With MACE-MPA-0 (machine-learned potential), we obtain for Ag_Pt (next to 4 Bi, 3 Lu and 1 Sc) in LuScPt₂Bi₂ in R3m (substituted fraction x = 1/8) a substitution energy E_sub of 2.06 eV.
With MACE-MPA-0 (machine-learned potential), we obtain for Al_Si in ZrSiC₂ in R3m (substituted fraction x = 1/7) a substitution energy E_sub of -0.05 eV.
Calculations on N_O (site 1 of 3) in Ta₂O₅ in Pbam (substituted fraction x = 1/20) with DFT-PBEsol yield a substitution energy E_sub of 4.89 eV.
With DFT-r2SCAN, we obtain for As_P (next to 1 Mo, 4 Ta and 1 W) in Ta₂WMoP₄ in Amm2 (substituted fraction x = 1/12) a substitution energy E_sub of 0.95 eV.
With DFT-r2SCAN, we obtain for Sb substituting for Sn in SnSiO4 in Cmmm (1 in 4) (remark: doubtful) a substitution energy E_sub of 2.54 eV.
Calculations on Sb substituting for Sn (site 1 of 2) in SnSiC2 in P3m1 (1 in 8) with PET-MAD-S 1.6 (machine-learned potential) yield a substitution energy E_sub of 0.32 eV.
With AM05, we obtain for Sb_Ge (site 1 of 2) in 4H-Ge (substituted fraction x = 1/32) (remark: doubtful) a substitution energy E_sub of 0.56 eV.
Calculations on P_C (site 1 of 6) in MoSi₂C₃ in P3m1 (substituted fraction x = 1/24) with DFT-PBE yield a substitution energy E_sub of -0.69 eV.
Calculations on Ag_Mg (site 2 of 3) in Mg₃Al₂O₆ in R3m (substituted fraction x = 1/12) with DFT-PBEsol yield a substitution energy E_sub of 6.50 eV.
Calculations on O_N (next to 3 Si) in ordered Ge₁.₅Si₁.₅N₄ in P6̄ (substituted fraction x = 1/16) with SevenNet-0 (machine-learned potential) yield a substitution energy E_sub of -1.47 eV.
With SevenNet-l3i5+D3(BJ) (machine-learned potential), we obtain for N_O (next to 2 Sb) in TaSbO₅ in Pm (substituted fraction x = 1/20) (remark: doubtful) a substitution energy E_sub of 4.58 eV.
With DFT-PBEsol, we obtain for Ga_Mg in ordered Mg₀.₇₅Zn₀.₂₅O in Pm3̄m (substituted fraction x = 1/12) a substitution energy E_sub of 4.17 eV.